TiNb6Al intermetallic (R-3m); isotropic Eliashberg theory in r2SCAN; superconducting temperature by isotropic Eliashberg theory in r2SCAN: 10.9 K
HoYRu2B4 (holmium yttrium ruthenium boride) (Pmn21); isotropic Eliashberg theory in r2SCAN; superconducting temperature by isotropic Eliashberg theory in r2SCAN: 21.8 K